Cu (Fm-3m, #225), solute element Ag at the (100)-oriented free surface, unreconstructed, with the step along [011], on the vicinal (9 -1 1) surface with terraces 11.4 Å wide, one Ag per 7.6 Å of step, with Ag in place of a top-layer Cu atom in the terrace's middle by GGA-PBEsol -> height above the unrelaxed terrace 0.25 Å, shortest Ag-Cu distance 2.59 Å